{"formula": "CdZnSSe", "sg": "Pm", "xc": "hybrid DFT (HSE06)", "unit cell dimension a [Å]": 7.067, "unit-cell edge length b [Å]": 4.081, "length of lattice vector c [Å]": 13.47}
{"formula": "Ni3In", "sg": "P6_3/mmc", "xc": "DFT (r2SCAN)", "unit cell dimension a [Å]": 5.288, "length of lattice vector c [Å]": 4.185, "density [g/cm3]": 9.535, "average distance from each atom to its closest neighbor [Å]": 2.518, "closest atom–atom distance [Å]": 2.475, "observed": "a = 5.32 Å (Ni3Sn type)"}
{"formula": "TiW2Mn", "sg": "F-43m", "xc": "DFT (PBEsol)", "unit cell dimension a [Å]": 6.109, "density [g/cm3]": 13.71, "average distance from each atom to its closest neighbor [Å]": 2.645, "closest atom–atom distance [Å]": 2.645}
{"formula": "Na2CrMoO4", "sg": "P2/m", "case": "antimony-for-molybdenum substitution (Sb_Mo), 1 in 4", "xc": "DFT (r2SCAN)", "remark": "doubtful", "unit cell dimension a [Å]": 5.468, "unit-cell edge length b [Å]": 3.041, "length of lattice vector c [Å]": 5.641, "average distance from the impurity site to the 6 nearest atoms [Å]": 2.255, "atomic volume change ΔΩ/Ω0 [%]": 4.593}
{"formula": "Ga3AlN2Sb2", "sg": "P1", "xc": "DFT (r2SCAN)", "unit cell dimension a [Å]": 3.279, "unit-cell edge length b [Å]": 7.387, "length of lattice vector c [Å]": 12.89}
{"formula": "W2FeB2", "sg": "P4/mbm", "case": "nickel-for-iron substitution (Ni_Fe), 1 in 6", "xc": "DFT (r2SCAN)", "unit cell dimension a [Å]": 5.750, "length of lattice vector c [Å]": 3.157, "average distance from the impurity site to the 4 nearest atoms [Å]": 2.310, "atomic volume change ΔΩ/Ω0 [%]": -0.120}
{"formula": "RuCo2PtSi2", "sg": "P4mm", "xc": "DFT (PBEsol)", "unit cell dimension a [Å]": 2.782, "length of lattice vector c [Å]": 9.121, "density [g/cm3]": 11.06, "average distance from each atom to its closest neighbor [Å]": 2.411, "average distance between Pt and its 14 nearest neighbours [Å]": 2.808}
{"formula": "InGaAlSb3", "sg": "Pm", "case": "cadmium-for-aluminum substitution (Cd_Al) (site 2 of 2), 1 in 4", "xc": "DFT (r2SCAN)", "unit cell dimension a [Å]": 7.705, "unit-cell edge length b [Å]": 4.450, "length of lattice vector c [Å]": 11.00, "average distance from the impurity site to the 4 nearest atoms [Å]": 2.783, "atomic volume change ΔΩ/Ω0 [%]": 0.966}
{"formula": "ZrAuGe2", "sg": "P4/mmm", "xc": "DFT (r2SCAN)", "unit cell dimension a [Å]": 4.339, "length of lattice vector c [Å]": 3.797}
{"formula": "Mg2AuAg", "sg": "Fm-3m", "xc": "DFT (r2SCAN)", "unit cell dimension a [Å]": 6.562, "density [g/cm3]": 8.307, "average distance from each atom to its closest neighbor [Å]": 2.842, "closest atom–atom distance [Å]": 2.842}
{"formula": "Ba2CaMnO6", "sg": "Fm-3m", "xc": "DFT (PBEsol)", "unit cell dimension a [Å]": 8.135}
{"formula": "MgLa2Ga2", "case": "film, in (100) orientation,, about 8 Å thick (on the ordered crystal's own axes)", "xc": "DFT (PBEsol)", "unit cell dimension a [Å]": 4.583, "unit-cell edge length b [Å]": 7.513, "average distance from each atom to its closest neighbor [Å]": 2.935, "z_max − z_min of the atomic positions [Å]": 5.993}
{"formula": "TiTa2Fe3", "sg": "P4/mmm", "case": "Ru substituting for Fe (14-fold site), 1 in 12", "xc": "DFT (PBEsol)", "unit cell dimension a [Å]": 3.001, "length of lattice vector c [Å]": 9.038, "average distance from the impurity site to the 14 nearest atoms [Å]": 2.786, "atomic volume change ΔΩ/Ω0 [%]": 1.146}
{"formula": "Sc2SiS", "sg": "Cmcm", "case": "germanium-for-silicon substitution (Ge_Si), 1 in 8", "xc": "DFT (r2SCAN)", "unit cell dimension a [Å]": 3.815, "unit-cell edge length b [Å]": 20.33, "length of lattice vector c [Å]": 3.706, "average distance from the impurity site to the 9 nearest atoms [Å]": 2.742, "atomic volume change ΔΩ/Ω0 [%]": 0.386}
{"formula": "Bi2Te3", "case": "freestanding sheet", "xc": "DFT (r2SCAN)", "unit cell dimension a [Å]": 4.392, "unit-cell edge length b [Å]": 11.02, "z_max − z_min of the atomic positions [Å]": 6.577}
{"formula": "Sr4HfCoO8", "sg": "Cmmm", "xc": "DFT (r2SCAN)", "unit cell dimension a [Å]": 5.522, "unit-cell edge length b [Å]": 12.63, "length of lattice vector c [Å]": 5.500}
{"formula": "Y2Pd5Ag", "sg": "I4/mmm", "case": "Mg substituting for Ag, 1 in 4", "xc": "DFT (r2SCAN)", "unit cell dimension a [Å]": 5.943, "length of lattice vector c [Å]": 7.932, "average distance from the impurity site to the 12 nearest atoms [Å]": 2.916, "atomic volume change ΔΩ/Ω0 [%]": 0.420}
{"formula": "Sn3Ge5", "sg": "Cm", "case": "aluminum-for-tin substitution (Al_Sn) (site 3 of 3), 1 in 12", "xc": "DFT (r2SCAN)", "unit cell dimension a [Å]": 15.79, "unit-cell edge length b [Å]": 4.207, "length of lattice vector c [Å]": 7.298, "average distance from the impurity site to the 4 nearest atoms [Å]": 2.547, "atomic volume change ΔΩ/Ω0 [%]": -1.405}
{"formula": "PdAg3", "sg": "P63/mmc", "xc": "DFT (r2SCAN)", "unit cell dimension a [Å]": 5.720, "length of lattice vector c [Å]": 4.692}
{"formula": "Ba2Ir3O9", "sg": "I23", "case": "antimony-for-iridium substitution (Sb_Ir), 1 in 6", "xc": "DFT (r2SCAN)", "unit cell dimension a [Å]": 9.475, "average distance from the impurity site to the 6 nearest atoms [Å]": 2.002, "atomic volume change ΔΩ/Ω0 [%]": 0.729}
{"formula": "Pb7SnS8", "sg": "I4/mmm", "case": "indium-for-lead substitution (In_Pb) (site 1 of 2), 1 in 14", "xc": "DFT (r2SCAN)", "unit cell dimension a [Å]": 8.399, "length of lattice vector c [Å]": 11.90, "average distance from the impurity site to the 6 nearest atoms [Å]": 2.906, "atomic volume change ΔΩ/Ω0 [%]": -0.754}
{"formula": "ZrS3", "sg": "P2_1/m", "case": "iron-for-sulfur substitution (Fe_S) (site 1 of 3), 8.33% Fe", "xc": "r²SCAN+rVV10", "unit cell dimension a [Å]": 5.113, "unit-cell edge length b [Å]": 3.662, "length of lattice vector c [Å]": 8.997, "mean separation between the doped site and its nearest neighbour (NN) [Å]": 2.240, "atomic volume change ΔΩ/Ω0 [%]": -0.305}
{"formula": "AuIn", "sg": "P6_3/mmc", "xc": "DFT (r2SCAN)", "unit cell dimension a [Å]": 4.267, "length of lattice vector c [Å]": 5.663, "density [g/cm3]": 11.59, "average distance from each atom to its closest neighbor [Å]": 2.837, "average distance between In and its 6 nearest neighbours [Å]": 2.842}
{"formula": "Li2AcBS4", "sg": "I-42m", "case": "barium-for-actinium substitution (Ba_Ac), 1 in 4", "xc": "DFT (r2SCAN)", "unit cell dimension a [Å]": 6.385, "length of lattice vector c [Å]": 7.555, "average distance from the impurity site to the 8 nearest atoms [Å]": 3.182, "atomic volume change ΔΩ/Ω0 [%]": 1.423}